At the r2SCAN+rVV10 level, Mn in place of Ti paired with a vacancy of O at the 180° domain wall on (100) in tetragonal BaTiO3 (with a and b clamped to SrTiO3, charge 0, defect at (0.5, 0.5, 0.5) and (0.5, 0.5, 0) of the non-polar parent's cell, one defect per 65 Å² of wall, wall moving held flat) (remark: not checked against measurements; one structure has almost no gap; the defect partly reverses its neighbours) shows a barrier for the wall to step through the defect (easier direction) of 0.120 eV, a barrier for the wall to step through the defect (harder direction) of 0.138 eV, a highest overall climb for the wall to pass the defect (easier direction) of 0.374 eV and a highest overall climb for the wall to pass the defect (harder direction) of 0.374 eV.
According to DFT-r2SCAN, a near-interface C_Si defect in Al2O3/4H-SiC(0001) (3.4 Å into the 4H-SiC from interface 1, the Si face, (0001), of 4H-SiC against Al2O3, at a site bonded to 4 C) (remark: one site in one model; the same calculation in HSE06 missed its lab check) has an effective correlation energy U (charge 0) of 3.53 eV and an effective correlation energy U (charge -1) of -0.25 eV.
According to r2SCAN+rVV10//rev-vdW-DF2, Si3H8* + F* -> SiH3SiH2SiH2* + HF* on Si/Ti-terminated Ti5Si3 (0001) (remark: the same calculation in rev-vdW-DF2 missed its lab check; run without spin, with rev-vdW-DF2's change with spin added; the program warned about an electronic state; a much lower path may exist; only an estimate, as no saddle converged) has an activation barrier from the separately adsorbed reactants of 2.52 eV.
At the transition-state theory on r2SCAN+rVV10 level, an Al adatom on Rh(100) (remark: this method missed its lab check on barriers; the program warned about an electronic state) shows a rate per path of hopping in the easiest direction (25 °C) of 3.1e-05 s⁻¹, a rate per path of hopping in the easiest direction (100 °C) of 0.098 s⁻¹, a rate per path of hopping in the easiest direction (250 °C) of 940 s⁻¹ and a rate per path of hopping in the easiest direction (400 °C) of 150000 s⁻¹.